Calculated properties

Compound & Case & Method & Remark & ω_max(Γ) [cm-1] \\
\hline
CdI2-type nickel(IV) oxide & [11-20], [0001] shear strain component = +4.5% & rVV10 & doubtful: it relaxed to a cell whose proportions differ from the given one's by over 8%; without LO-TO splitting & 617 \\